Simulation summary

Task: estimate the HSE06 result for B on Si's site next to interstitial F in 4H-SiC [P63mc] (4H polytype, charge -1, spin 1/2, on the quasi-cubic site of Si, about C1 symmetry, nucleus: B with 1 F at 1.39 Å and 3 C at 1.71 to 1.72 Å, part of the defect, 3.22 Å from the atom with the most spin) (remark: this charge is never the stable one).
Answer: ¹¹B quadrupolar coupling constant CQ 1.31 MHz, η_EFG 0.12, atomic spin population (Voronoi partitioning) 0.013 electrons, s-orbital spin population in the atom's PAW sphere 0.001 electrons and atomic p spin population ρp (PAW sphere) 0.011 electrons

Q: What does r2SCAN on HSE06 geometries give for magnesium incorporated on the boron sublattice in boron nitride [F-43m] (charge +1, spin 1, about C3v symmetry, nucleus: B with 4 N at 1.53 to 1.57 Å, 1.53 Å from the atom with the most spin, mean of 6 alike) (remark: probably depends on the cell's size)?
A: The ¹¹B quadrupolar coupling constant CQ is -0.33 MHz and the atomic spin population (Voronoi partitioning) is -0.001 electrons.

Task: estimate the r2SCAN on HSE06 geometries result for a substitutional aluminum impurity complexed with a substitutional boron impurity in cubic diamond (carbon) (charge -1, spin 1/2, about C3v symmetry, nucleus: B with 3 C at 1.54 Å and 1 Al at 1.86 Å, part of the defect and with the most spin).
Answer: ¹¹B quadrupolar coupling constant CQ 1.07 MHz and atomic spin population (Voronoi partitioning) 0.465 electrons